DFT results

Formula; Symmetry; System; Method; Remark; Surface energy [J/m²]
Al4GeO8; C2/m, monoclinic; (001) surface plane, 7.6 Å film; DFT-r2SCAN; doubtful: it includes the strain energy of another functional's geometry; 1.6
WC-type tantalum mononitride; -; (11-20) surface plane, 10.2 Å film; DFT (LDA); doubtful: it includes the strain energy of another functional's geometry; 3.6